{"formula": "CsKS", "sg": "P4₂/mmc", "xc": "DFT (r2SCAN)", "heat of formation [eV atom⁻¹]": -1.20}
{"formula": "SrGa2S2Se2", "sg": "Cccm", "xc": "DFT (r2SCAN)", "heat of formation [eV atom⁻¹]": -1.31}
{"formula": "Rb₂Au₂Se₃S", "sg": "Amm2", "xc": "r2SCAN+SOC", "remark": "doubtful: it includes the strain energy of another functional's geometry", "heat of formation [eV atom⁻¹]": -0.72}
{"formula": "Sb₂SSeTe", "sg": "P2₁/m", "xc": "rVV10", "heat of formation [eV atom⁻¹]": -0.24}
{"formula": "Nb₃B₂", "sg": "P4/mbm", "xc": "MACE-MPA-0 (machine-learned potential)", "heat of formation [eV atom⁻¹]": -0.65}
{"formula": "Cu₅NiSn₂", "sg": "I4/mmm", "xc": "vdW-DF2", "heat of formation [eV atom⁻¹]": 0.14}
{"formula": "V₅S₄", "sg": "I4/m", "xc": "vdW-DF-cx", "remark": "doubtful: it includes the strain energy of another functional's geometry", "heat of formation [eV atom⁻¹]": -1.08}
{"formula": "Ta₂VN₃", "sg": "Ima2", "xc": "OFR2", "remark": "doubtful: it includes the strain energy of another functional's geometry", "heat of formation [eV atom⁻¹]": -1.31}